DFT results

crystal & symmetry & case & method & remark & result \\
\hline
amorphous SiO2 with one OH group to six Si (modelled as Si36O75H6) & - & reaction Si-OH + HCl → Si-Cl + H2O of one molecule with one Si-OH bond, at one 1.61 Å bond picked for a low transition state, with the attacked Si bonded to 4 O, and the leaving O to 1 H and 1 Si at an angle of 125° to the bond, with the molecule beside it, before it reacts & r²SCAN+rVV10 & the glass is a bond-switching model & leaving-group distance d(Si–O_lg) at the attacked Si 1.61 Å; r(Si_attacked–Cl_molecule) 4.49 Å; Cl(molecule)–H(transferred) distance 1.29 Å; r(leaving O···transferred H) 3.65 Å \\
wurtzite-structure GaN containing 6.25 at.% zinc and 2.08 at.% tungsten relative to total cations & - & stress-free, Ga44Zn3WN48 SQS supercell, one configuration & r2SCAN & the same calculation in r2SCAN+rVV10 missed its lab check & ε∞,⊥ 5.58; electronic dielectric constant along [0001] 5.80 \\
Nb (niobium) & Im-3m & Ti impurity & RPBE on r²SCAN geometries & the same calculation in r2SCAN missed its lab check on differences between solutes & equilibrium vacancy-mechanism diffusion activation energy Q, measured from its lowest-energy site 3.04 eV \\
(100) surface of β-ZrF4 & - & reaction Zr* + 4 F* + HCl(g) → Zr vacancy + ZrF3Cl(g) + HF(g) at a top Zr atom (originally bonded to 6 F), lateral cell area of 1.54 nm² & ωB97M-V//r²SCAN+rVV10 & r2SCAN+rVV10 missed its lab check on which materials etch & overall reaction energy per removed atom 3.71 eV \\
N + Cu system (two neutral atoms in free space) & - & lowest-energy state found, zero impact parameter, as a function of c.m. collision energy & scalar-relativistic ωB97M-V & not checked against measurements & r_min(E = 1000 eV) 0.3701 Å; r_min(E = 3000 eV) 0.2289 Å \\
WH2Cp2 adsorbed on W(110) & - & - & r²SCAN+rVV10//rev-vdW-DF2 & the same calculation in rev-vdW-DF2 missed its lab check on binding energies; some starts fell apart, so it may be short-lived & free energy of adsorption with harmonic vibrational contributions at 200 °C and 10 Pa -4.25 eV; free energy of adsorption with harmonic vibrational contributions at 300 °C and 10 Pa -3.96 eV; free energy of adsorption with harmonic vibrational contributions at 400 °C and 10 Pa -3.68 eV \\
amorphous SiO2 with a surface OH density of 4.1 nm⁻² & - & C atom (in C8H20HfN2; bonded to 3 H and C; one of 4 alike) of the adsorbed product of the step O-H* + O-Hf(NEt2)3* → (O)2Hf(NEt2)2* + HNEt2 (earlier: Hf(NEt2)4 binds at O-H and loses NEt2 as HNEt2), θ = 0.69 nm⁻² & PBEsol ΔSCF on r²SCAN+rVV10 geometries & its lab check passed, but had no case like this; one small patch, and a learned potential made the glass; the surface is metastable, as it has a lower form; the product may have lower forms & C 1s binding energy (referenced to the vacuum level of the adsorbate-free surface, calibrated to one measured line) 289.59 eV \\
reaction Ru(C6H6)(tmm)* → Ru(CH2C(CH)CH2)(C6H6)* + H* on Ru(0001) precovered with 12.6 O per nm² & - & 1.59 nm² cell, tmm: trimethylenemethane & optB88-vdW//rev-vdW-DF2 & the same calculation in rev-vdW-DF2 missed its lab check on clean surfaces' barriers; the barrier may be too low, as DFT didn't follow the whole path; any barrier to entering the layer is left out & transition-state energy referenced to the vapour-phase reactant 0.07 eV \\
amorphous In-Ga-Zn oxide (In:Ga:Zn = 2:1:2) & - & O atom (bonded to 2 In and 1 Ga; to 2 In, 1 Ga and 1 Zn without the defect; 2.80 Å from the defect) at an O vacancy holding two H (charge 0; as two H on metals; the missing O was bonded to 3 In and 1 Ga; nearest metals Ga at 1.9 Å, In at 2.3 Å, In at 2.6 Å, In at 2.6 Å and Ga at 3.3 Å) & r2SCAN & not checked against measurements; a learned potential made the glass; with the core hole its sign may differ & O 1s XPS binding energy shift (initial-state approximation) referenced to the mean of all O sites in the defect-free film -0.15 eV; initial-state O 1s core-level shift (CLS) from the same atom's binding energy in the pristine structure -0.10 eV \\
Me-amd adsorbed on Al-terminated θ-CuAl2(001) precovered with 10.9 Al per nm² & - & 1.46 nm² cell, Me-amd: N,N'-dimethylacetamidinate & rev-vdW-DF2 & this method missed its lab check on clean surfaces & formation energy taking CH4(g), NH3(g) and H2(g) as reference states 2.40 eV; change in adsorption energy relative to the clean surface (positive = weaker binding) 0.01 eV \\
p(2×2) asymmetric-dimer reconstruction of clean Si(100) & - & C atom (bonded to 2 C and O) of intact adsorbed hexafluoroacetylacetone (enol), θ = 0.85 nm⁻² & HSE06 ΔSCF on r²SCAN+rVV10 geometries & not checked against measurements; less sure, as electrons probably drifted into a level that the hole pulls down & ΔEB(C 1s) vs. C bonded to O and 2 C in Hhfac(g) (heavy-neighbor distances 1.23, 1.43 and 1.54 Å) -2.90 eV \\
am-InGaZnO4 & - & In atom (with a share of the trapped electrons; neighbours O at 2.17, 2.19, 2.26, 2.37 and 2.55 Å; nearest metal Ga at 2.79 Å; 3.07 Å from the defect) at interstitial H (charge -1; as a hydroxyl; nearest metals Ga at 2.6 Å, Zn at 2.6 Å, Zn at 2.8 Å, In at 2.9 Å and In at 3.1 Å) & HSE06 ΔSCF on r²SCAN geometries & not checked against measurements; a learned potential made the glass; metals trap two of the electrons, and in HSE06 such forms are almost never as stable as charge +1; without the cell's charged background, about 0.2 eV higher per unit of positive charge & In 3d chemical shift in binding energy, referenced to the average of all In sites in the defect-free film -0.04 eV \\
the gas-phase reaction Mo(OMe)4 → Mo(OMe)3 + OMe & - & - & ωB97M(2)//PBE0-D3(BJ) & not checked against measurements; a ground state's spin is unsure & bond dissociation enthalpy at 298 K 330.8 kJ mol⁻¹ \\
clean GaN (10-10) & - & reaction Zn (adatom) + Ga (top layer) → Zn (top layer) + Ga (adatom) (incorporation of an adatom), 1.32 nm² slab cell & HSE06-D3(BJ)//r²SCAN+rVV10 & not checked against measurements & ΔE of incorporation (negative = energetically favorable) -0.21 eV \\
fluorinated β-Ga2O3(010) with 11.6×10¹⁴ F/cm² & - & reaction Ga(NMe3)* + 3 F* → Ga vacancy + GaF3(NMe3)(g) at a top Ga atom (originally bonded to 3 F and 2 O), lateral cell area of 1.37 nm² & rev-vdW-DF2//r²SCAN+rVV10 & not checked against measurements; the surface is metastable, as it has a lower form & E_des of the etch product 3.85 eV \\
amorphous In-Zn-O with In:Zn = 1:5 & - & Zn atom (bonded to 4 O; 1.98 Å from the defect) at an O vacancy (charge +2; the missing O was bonded to 4 Zn; nearest metals Zn at 2.0 Å, Zn at 2.4 Å, Zn at 2.4 Å, Zn at 2.5 Å and Zn at 3.2 Å) & r2SCAN & such values missed their lab check; a learned potential made the glass; includes a lasting rearrangement of the glass; the sign means little, as η is near 1 & ⁶⁷Zn C_Q 15.5 MHz; η (EFG) 0.94 \\
amorphous In-Ga-Zn-O (In:Ga:Zn = 3:1:2) & - & O atom (bonded to 2 In, 1 Ga and 1 Zn; 3.53 Å from the defect) at interstitial H (charge +1; as a hydroxyl; nearest metals Zn at 2.3 Å, Ga at 2.4 Å, Zn at 2.7 Å, In at 2.8 Å and Ga at 2.9 Å) & r2SCAN & not checked against measurements; a learned potential made the glass; without the cell's charged background, about 0.2 eV higher per unit of positive charge; with the core hole its sign may differ & O 1s XPS binding energy shift (initial-state approximation) referenced to the mean of all O sites in the defect-free film 0.08 eV; initial-state O 1s core-level shift (CLS) from the same atom's binding energy in the pristine structure 0.10 eV \\
Al 2-atom cluster supported on TiN(111) with a complete NH layer occupying the next layer of N sites & - & best structure from the search, no reaction with the substrate & RPBE & the same calculation in r2SCAN+rVV10 missed its lab check; an idealized termination & binding energy per atom relative to isolated adatoms (positive = bound) -0.13 eV; detachment energy of one atom to an isolated adatom -0.25 eV; ΔE per atom relative to bulk metal 0.45 eV; E_bind per atom, free-atom reference (positive = stable) 2.70 eV \\
Si-O bond breaking (Ga silicate cluster: Si(OH)3-OGa(OH)2(H2O), etching species: HF2⁻, solvent: water) & - & 3 additional explicit water molecules, 1 M etchant, associative mechanism & ωB97M-V/SMD//B3LYP-D4 & this method missed its lab check; the metal has fewer neighbors than in many solids, so may react far more easily than its film; the metal may hold too few waters; forms with a further bridge, which can be much lower, were left out & effective activation Gibbs energy at 25 °C (maximum rise above the lowest preceding minimum, reactants included) 37.4 kJ mol⁻¹; log10(k_Eyring/s⁻¹) per bond at 25 °C with 1 mol/L etchant 6.2 \\
the reaction Ni(CO)4(g) + SiH3N(CH3)2(g) → NiSi(s) + CH3NCH2(g) + 4 CO(g) + 2 H2(g) & - & - & rev-vdW-DF2 & this method missed its lab check, putting depositions too far uphill & electronic energy of reaction 3.12 eV; ΔG_rxn (200 °C, each gas at 1 bar) -0.39 eV; ΔG_rxn (300 °C, each gas at 1 bar) -1.04 eV; ΔG_rxn (400 °C, each gas at 1 bar) -1.68 eV \\
germanium-I & - & interstitial hydrogen diffusion, path: the lowest for long-range travel, charge +1 & r2SCAN & this method missed its lab check & Em(ΔV/V0 = -1.5%, hydrostatic strain) 0.559 eV; Em(ΔV/V0 = +1.5%, hydrostatic strain) 0.628 eV; migration energy at -2% biaxial strain in the (001) plane for the most favorable orientation 0.518 eV; migration energy at +2% biaxial strain in the (001) plane for the most favorable orientation 0.625 eV; diffusion barrier for the most favourable orientation under uniaxial [110] loading, strain -1% 0.590 eV; diffusion barrier for the most favourable orientation under uniaxial [110] loading, strain +1% 0.612 eV \\
single Fe atom on free-standing monolayer 1H-WS2 with a V_WS3 vacancy complex (one W and three neighbouring S, cut from the upper face) & - & - & r²SCAN+rVV10 & not checked against measurements; the atom falls into the opening, which then holds it; a hop in from further out wasn't calculated; leaving the opening costs more & activation energy for passing through the sheet from above, starting from the landing site 0.00 eV; through-sheet diffusion barrier from below, starting at the landing site 0.00 eV \\
wurtzite-structure GaN containing 8.33 at.% magnesium and 8.33 at.% tin relative to total cations & - & stress-free, Ga40Mg4Sn4N48 SQS supercell, one configuration & r²SCAN+rVV10 & - & volume/cation 23.42 Å^3; c-to-a ratio 1.622; average internal structural parameter u 0.3782 \\
gas-phase dissociative ionization e⁻ + Me2S2 → CH3SS + CH3⁺ + 2 e⁻ & - & parent molecule: dimethyl disulfide & PBE0-D3(BJ)//ωB97X-D3(BJ) & not checked against measurements & minimum energy thermochemically required for the reaction at 0 K 12.39 eV \\
gaseous SnCl3(NHMe) & - & name: trichloro(methylamido)tin & binary-encounter-Bethe (BEB) theory on Hartree-Fock orbitals with an ωB97M-V threshold & not checked against measurements & total electron-impact ionization cross section at 70 eV 16.9 Å²; total electron-impact ionization cross section at 100 eV 16.3 Å²; total electron-impact ionization cross section at 200 eV 12.8 Å²; total electron-impact ionization cross section at 500 eV 7.36 Å²; total electron-impact ionization cross section at 1000 eV 4.43 Å² \\
SiCl* + * → Cl* + Si* on Mo(321), with * a surface site & - & - & rev-vdW-DF2 & not checked against measurements & reaction energy at infinite separation of the adsorbed species -1.40 eV \\
amorphous In-Ga-Zn-O (In:Ga:Zn = 2:1:3) & - & O atom (neighbours Zn at 1.96 Å (which has 4 O), In at 2.05 Å (4 O), Zn at 2.13 Å (5 O), In at 2.15 Å (6 O); 3.6 Å from the defect) at an O vacancy holding one H (charge -1; as H on metal; the missing O was bonded to 1 In and 2 Zn; nearest metals Zn at 1.9 Å, Zn at 2.2 Å, In at 2.4 Å, In at 2.8 Å and Zn at 3.1 Å) & r2SCAN & not checked against measurements; a learned potential made the glass; it may ionize in a larger cell; metals trap two of the electrons, and in HSE06 such forms are almost never as stable as charge +1; without the cell's charged background, about 0.2 eV higher per unit of positive charge; with the core hole its sign may differ & O 1s XPS binding energy shift (initial-state approximation) referenced to the mean of all O sites in the defect-free film -0.66 eV; initial-state O 1s core-level shift (CLS) from the same atom's binding energy in the pristine structure -0.88 eV \\
dissociation of adsorbed RhF into adsorbed Rh and F on Rh(111) with 6.0 preadsorbed N atoms per nm² & - & simulation cell of 1.01 nm² in the surface plane & RPBE//rev-vdW-DF2 & the layer has a lower arrangement that the search missed & Ea from the adsorbed reactant 1.01 eV; reverse activation barrier from the separately adsorbed products 0.44 eV; change in apparent activation energy relative to the clean surface, both measured from the gas phase 0.22 eV \\
cleavage of the Si–Sn bond by aqueous OH⁻ in the SiH2(OH)-SnH3 cluster model of SiGeSn & - & 3 additional explicit water molecules, 1 M etchant, associative mechanism & ωB97M-V/SMD//B3LYP-D4 & this method missed its lab check & E_elec(PC) rel. to isolated reactants -147.1 kJ mol⁻¹ \\
gaseous GaH2(SMe) & - & name: dihydrido(methanethiolato)gallium & ωB97M-V//ωB97X-D3(BJ) & - & Ga 4p contribution to the orbital occupied by the extra electron at the optimized anion geometry 60 %; Ga 4s contribution to the orbital occupied by the extra electron at the optimized anion geometry 15 %; S 3p contribution to the orbital occupied by the extra electron at the optimized anion geometry 11 %; H 1s contribution to the orbital occupied by the extra electron at the optimized anion geometry 9 %; share of the attached electron's orbital in the relaxed anion not accounted for by the isolated atoms' occupied shells 6 %; root-mean-square radius of the excess electron's orbital at the optimized anion geometry 2.2 Å \\
unmodified HfO2(001) in the monoclinic phase & - & ordered monolayer of the alcohol C18H38O (R-OH → RO* + H*, R = octadecyl, H* on a surface anion) & rev-vdW-DF2 & this kind of calculation missed its lab check & grafting density σ with the lower energy per molecule (tested at 2.53 and 3.79) 2.53 molecules/nm² \\
β-silicon nitride & P6_3/m & silicon–hafnium defect pair (Si_N–Hf_Si), charge +4, Cs symmetry, local vibrational mode: the 2nd highest of 4 found about its light atoms, mostly of atoms other than the defect's Si, in a phonon gap & HSE06 at r²SCAN's lattice & its lab check passed, but had no case like this; further local modes may be missing & harmonic vibrational frequency 805 1/cm \\